First-principles data

According to r2SCAN+D3(BJ), N4 Na1 Sc1 Zn4(100) surface in P2/m (d_slab = 11.5 Å) has an electron affinity of 2.54 eV.

According to DFT (PBE), SiGeC2 in P4/mmm has a density of states within about 0.4 eV of the Fermi energy of 0.269 states/eV per atom.

At the DFT (PBEsol) level, MnP-type NiGe(001) surface (d_slab = 11.5 Å) shows a work function Φ of 4.46 eV.

According to DFT (PBEsol), Co1 Ni1 Si1(100) surface in Pnma (d_slab = 7.4 Å) has a density of states within about 0.2 eV of the Fermi energy of 0.949 states/eV per atom.

At the DFT (r2SCAN) level, Al2Ga2AsPSb2 in Pm shows a polycrystalline longitudinal sound velocity of 5.143 km s⁻¹, a transverse sound velocity vt of the polycrystalline aggregate of 2.977 km s⁻¹ and a Debye temperature ΘD from the average sound velocity of 335.2 K.

According to PET-OMat-S (machine-learned potential), Pb1 Sn1(100) surface in Pmma (d_slab = 11.9 Å) has a surface energy of 0.36 J/m^2.

According to hybrid DFT (HSE06), F6 Li1 Nb1 in R-3 has a theoretical widest band gap in the vicinity of the Fermi level of 7.330 eV and a theoretical ε(lowest unoccupied) − ε(highest occupied) of 7.330 eV.

According to hybrid DFT (HSE06), Mo1 S1 Te1 in P3m1 has a theoretical ε(lowest unoccupied) − ε(highest occupied) of 0.096 eV.

At the DFT (PBEsol) level, the (11-20) surface of wurtzite MgTe in P63mc (4.6 Å film) shows a surface energy of 0.31 J/m^2.

According to PBE+D3(BJ), rock-salt RbH(110) surface (d_slab = 6.3 Å) has an electron affinity of 1.13 eV.

At the hybrid DFT (HSE06) level, a freestanding sheet of Se1 Te1 W1 (remark: doubtful) shows a VBM depth below vacuum of 5.70 eV.

According to DFT (r2SCAN), zircon-type BiVO4(110) surface (d_slab = 10.3 Å) has a theoretical smallest direct gap of 2.829 eV.

At the PBE+U level, Mn2 O7 V2(110) surface in C2/m (d_slab = 15.0 Å) shows a maximum local spin moment of 4.544 μB.

According to DFT (PBE), Se incorporated on the P sublattice in Al2 Ba1 P2 in P63/mmc (on 1 of 12 sublattice sites) (remark: doubtful) has a density of states within about 0.4 eV of the Fermi energy of 0.135 states/eV per atom.

At the DFT-LDA level, the (001) surface of rock-salt ScN in Fm-3m (17.9 Å film) (remark: doubtful: it includes the strain energy of another functional's geometry) shows a surface energy of 1.53 J/m^2.

At the PW91 level, Ag1 Se1(110) surface in F-43m (d_slab = 14.8 Å) shows a density of states within about 0.2 eV of the Fermi energy of 0.964 states/eV per atom.